## (2×2)-O_fcc/Ir(111) at θ_O = 0.25, surface Ir atom (bonded to H and 9 Ir; 1.2 Å below the adsorbate-free surface's top heavy atom; one of 3 alike) beside intact adsorbed AlEt3, coverage 0.98 × 10¹⁴ cm⁻²
r2SCAN+rVV10 results
remark: at best metastable, as a reacted form is lower
bond length Ir-H: 1.93 Å
shortest bond length Ir-Ir: 2.70 Å
longest bond length Ir-Ir: 2.73 Å